First-principles data

When a phosphorus interstitial in monoclinic zirconia is calculated with DFT-r2SCAN, the Bader charge of the P atom (defect charge +5) is 3.88 e, the Bader charge of the P atom (defect charge +3) is 2.38 e, the Bader charge of the P atom (defect charge +1) is 1.03 e, the Bader charge of the P atom (defect charge -1) is -0.20 e and the Bader charge of the P atom (defect charge -3) is -1.23 e.
We ran r²SCAN ΔSCF on HSE06 geometries on an O atom (bonded to 2 Ga at 1.88 to 2.13 Å, 1 Al at 1.94 Å and 1 In at 2.42 Å; 2.8 Å from the defect's centre; 0.2 Å into the amorphous InGa3Zn2O8 from the interface) at an O vacancy with added Cl (charge +1; 0.8 Å into the amorphous InGa3Zn2O8 from the interface) in a stack of amorphous Al2O3 on amorphous InGa3Zn2O8 (remark: atoms' shifts narrowly missed their lab check; one small model of the interface) and found that its core-level O 1s binding-energy shift (relative to the mean line inside the amorphous InGa3Zn2O8 without the defect) is 0.88 eV.
We ran r²SCAN+rVV10 on a free-standing (111) slab of polar orthorhombic (Pca21) HfO2 with 2 cation layers (polar axis [001], (1×2) surface cell of 90 Å², 1 O²⁻ per cell transferred from the P− to the P+ surface, signs refer to the as-cut polarization) (remark: not checked against measurements; the film left that phase as it relaxed, and what it became depends on the search) and found that its excess energy per surface area (mean of both faces, relative to the crystal) is 1.616 J/m², its energy relative to the bulk monoclinic (P21/c) phase is 1177.2 meV per cation, its energy change from the bare film (per pair of charges put on the faces, negative if favorable) is 0.138 eV and its vacuum level at the polarization's positive face minus that at its negative face is -0.48 eV.
We ran ωB97M-V/C-PCM//B3LYP-D4 with no outer waters on the aqueous equilibrium [Ga(H2O)6]³⁺ + C6H5O7³⁻ ⇌ [Ga(C6H5O7)(H2O)3] + 3 H2O (ligand, in any protonation state: citrate) (remark: the same calculation in ωB97M-V/SMD missed its lab check) and found that its log10 of the binding constant at 25 °C is 55.0.
We ran DFT-PBEsol on antipolar orthorhombic Hf0.5Zr0.5O2 (space group Pbca) in which aluminum and titanium substitute for 12.5% and 6.25% of the cations, respectively, and 3.12% of the oxygen sites are left empty to compensate (fully relaxed, single Hf13Zr13Al4Ti2O62 SQS) (remark: not checked against measurements) and found that its shortest edge of the pseudocubic cell is 5.003 Å, its middle edge of the pseudocubic cell is 5.015 Å and its longest edge of the pseudocubic cell is 5.148 Å.
When Ti-site co-substituted BaTiO3 perovskite (1 Al + 1 Ta, 8-f.u. cell) (most favorable arrangement found, cell and ions relaxed, space group Cm (No. 8), referred to pseudo-cubic axes a ≤ b ≤ c) is calculated with DFT-PBEsol (remark: the same calculation in r2SCAN+rVV10 missed its lab check; the cell is polar, so this may be a frozen ferroelectric's response), the soft-mode frequency along a is 140 cm-1, the soft-mode frequency along b is 140 cm-1, the soft-mode frequency along c is 212 cm-1, the soft-mode share of the ionic permittivity along a is 0.25, the soft-mode share of the ionic permittivity along b is 0.25 and the soft-mode share of the ionic permittivity along c is 0.15.
When the gas-phase electron-impact dissociative ionization InH2(OH2) + e⁻ → H⁺ + InH(OH2) + 2e⁻ is calculated with r²SCAN-D4//ωB97X-D3(BJ) (remark: not checked against measurements), the thermochemical threshold energy at 0 K is 15.24 eV.
When Ga on N's site in free-standing monolayer h-BN is calculated with r²SCAN+rVV10 (remark: a further charge may be stable), the most stable charge with Fermi level in mid gap is 0.00 e.
We ran optB88-vdW//rev-vdW-DF2 on SiH3N(C(CH3)(NCH(CH3)2))(CH(CH3)2) on the Co/Si-terminated CoSi(100) surface (remark: the same calculation in rev-vdW-DF2 missed its lab check on binding energies; some starts fell apart, so it may be short-lived) and found that its harmonic free energy of adsorption at 10 Pa (200 °C) is -0.92 eV, its harmonic free energy of adsorption at 10 Pa (300 °C) is -0.59 eV and its harmonic free energy of adsorption at 10 Pa (400 °C) is -0.27 eV.
We ran HSE06 on r²SCAN geometries on an In atom (neighbours O at 2.06, 2.10, 2.16, 2.28 and 2.29 Å; H at 1.95 Å; nearest metal Ga at 2.99 Å; 1.95 Å from the defect) at an O vacancy holding one H (charge +1; as H on metal; the missing O was bonded to 3 In and 1 Zn; nearest metals In at 2.1 Å, In at 2.1 Å, In at 2.5 Å, Zn at 2.7 Å and Ga at 3.1 Å) in amorphous InGaZnO4 generated with a cooling rate of 3 K/ps (remark: such values missed their lab check, which had only other elements; a learned potential made the glass) and found that its quadrupole coupling C_Q of ¹¹⁵In is -174 MHz and its field-gradient asymmetry η is 0.72.
We ran RPBE//rev-vdW-DF2 on H2 adsorbed on Ru(0001) precovered with 2.0 tmm per nm² (1.02 nm² cell, tmm: trimethylenemethane) (remark: the same calculation in rev-vdW-DF2 missed its lab check on clean surfaces) and found that its adsorption energy (negative if bound) is -0.19 eV.
We ran RPBE on r²SCAN geometries on substitutional lithium in copper [Fm-3m] (remark: not checked against measurements) and found that its solution energy (against bulk Li) is -0.18 eV.
When oxidative attack by peroxyacetic acid on the Si–H bond of Si(OH)F2-H in aqueous medium (extra explicit H2O: 3, etchant: 1 mol/L, reaction type: multistep oxidation) is calculated with ωB97M-V/C-PCM//B3LYP-D4 (remark: this method missed its lab check), the Gibbs energy of the reactant complex relative to the separated reactants (25 °C) is 30.6 kJ/mol, the Gibbs energy of the first transition state relative to the separated reactants (Si-O forms and H transfer, 25 °C) is 44.0 kJ/mol, the Gibbs energy of the first intermediate relative to the separated reactants (adduct, 25 °C) is 43.7 kJ/mol, the Gibbs energy of the second intermediate relative to the separated reactants (adduct, 25 °C) is 41.5 kJ/mol, the Gibbs energy of the third transition state relative to the separated reactants (Si-O forms, 25 °C) is 61.1 kJ/mol and the Gibbs energy of the third intermediate relative to the separated reactants (adduct, 25 °C) is 28.3 kJ/mol.
When CaSi [Cmcm] (0.2 at.% excess Si) is calculated with PBEsol + dilute-defect thermodynamics (remark: the same calculation in r2SCAN missed its lab check on diffusion in compounds), the effective activation energy at 300 °C of diffusion by the Ca vacancy, formation plus migration (along b) is 1.84 eV.
When an orthorhombic (Pca2_1) Hf0.5Zr0.5O2(001) ferroelectric capacitor with Re(0001) electrodes at zero bias (cation-ordered monodomain film of 8 cation layers, hcp Re electrodes strained to the film lattice, sharp interfaces, P relative to cubic fluorite) is calculated with TASK on r²SCAN+rVV10 geometries (remark: the same calculation in HSE06 missed its lab check; the electrode is strained by up to 5.5%), the electron barrier (interface that the polarization points away from) is 1.97 eV, the electron barrier (interface that the polarization points toward) is 2.65 eV, the hole barrier (interface that the polarization points away from) is 3.40 eV and the hole barrier (interface that the polarization points toward) is 2.72 eV.
When an isolated pair of neutral Ar and Ti atoms (lowest electronic state found, the interaction energy over the bare nuclei's repulsion) is calculated with scalar-relativistic r²SCAN (remark: not checked against measurements; r2SCAN's free Ti atom has a configuration that isn't the lowest in CCSD(T)), the screening function (2.4 Å apart) is 0.000145, the screening function (2.6 Å apart) is 6.71e-05, the screening function (2.8 Å apart) is 3.01e-05 and the screening function (3 Å apart) is 1.13e-05.
When an H atom (neighbours Zn at 1.74 Å (which has 4 O), Zn at 1.76 Å (4 O); nearest O at 2.28 and 2.42 Å) with the most spin in its sphere at interstitial H (charge 0; as H on metal; nearest metals Zn at 1.7 Å, Zn at 1.8 Å, Ga at 2.9 Å, Ga at 3.0 Å and In at 3.1 Å) in amorphous InGaZnO_x (In/Ga/Zn molar ratio 1/4/1) is calculated with DFT-r2SCAN (remark: a learned potential made the glass; the structure isn't a minimum in HSE06; this form is never the stable one in HSE06), the net s spin on the atom (in its PAW sphere) is 0.197 electrons.
When the gas-phase reaction SeCl(NH2) → SeCl + NH2 is calculated with ωB97M(2)//PBE0-D3(BJ) (remark: not checked against measurements), the bond dissociation enthalpy at 298 K is 264.8 kJ/mol.
When gaseous PtCl (name: platinum monochloride) is calculated with ωB97X-D3(BJ), the zero-point energy is 0.024 eV and the harmonic wavenumber is 392 cm-1.
When one impact of a neutral 35 eV Ar atom on Si(100)-(2×1), with one F on each dimer atom (incident along the normal, on a line that passes 1.31 Å from Si 2.5 Å below the top and 0.63 Å from Si 3.9 Å below the top, slab at 0 K, depths below the host's highest atom, negative above it) is calculated with r²SCAN molecular dynamics (remark: one trajectory, not a mean), the distance from the projectile to its nearest atom (at 570.8 fs) is 2.59 Å.
When the gas-phase dissociation InCl2(OtBu) → InCl2 + OtBu is calculated with r²SCAN-D4//ωB97X-D3(BJ) (remark: not checked against measurements), the bond dissociation energy at 0 K is 2.83 eV.
When Ce-doped polar orthorhombic Hf0.5Zr0.5O2 (Pca2₁) with Ce on 6.25% of cation sites ((111) film biaxially strained by -3%, one Hf15Zr15Ce2O64 SQS, P reversal in 32 f.u., lowest path found, path unconstrained) is calculated with DFT-r2SCAN (remark: not checked against measurements; the path passes a structure below both polar states), the switching barrier is 7.9 meV per formula unit.
We ran DFT-r2SCAN on an oxygen interstitial in cubic yttrium oxide (charge state 0) and found that its Bader charge of O (one atom 4.3 Å from the defect's centre) is -1.46 e and its Bader charge of Y (one atom 4.8 Å from the defect's centre) is 2.19 e.
When an O atom (neighbours In at 2.04 Å (which has 4 O), In at 2.22 Å (6 O), In at 2.29 Å (6 O), In at 2.42 Å (6 O); 3.42 Å from the defect) at an O vacancy (charge +1; the missing O was bonded to 4 In; nearest metals In at 2.0 Å, In at 2.2 Å, In at 2.3 Å, In at 2.7 Å and In at 3.4 Å) in In2O3 in the amorphous state is calculated with LAK on r²SCAN geometries (remark: not checked against measurements; a learned potential made the glass; it may ionize in a larger cell; this form is never the stable one in HSE06), the isotropic ¹⁷O hyperfine coupling is -22.5 MHz, the principal ¹⁷O hyperfine value (smallest in size) is -15.4 MHz, the principal ¹⁷O hyperfine value (middle in size) is -15.7 MHz and the principal ¹⁷O hyperfine value (largest in size) is -36.3 MHz.